Computed values

At the DFT-PBE level, CaCo2O4 [C2/c] (remark: not the ground state) shows a mean Co-site bond distance (CN = 4) of 1.854 Å.
According to DFT-PBE, NaCoO2 [C2/m] has a mean Co-site bond distance (CN = 4) of 1.886 Å.
According to DFT-PBE, MgCo5O6 [Cm] has a mean Co-site bond distance (CN = 4) of 1.976 Å.
According to DFT-PBE, Mg3CdCo2Te6 [Pm] has a mean Co-site bond distance (CN = 4) of 2.648 Å.
At the DFT-PBEsol level, SrYCo4C4 [F222] (on the lattice of SrYIr4C4) shows a mean Co-site bond distance (CN = 4) of 2.054 Å.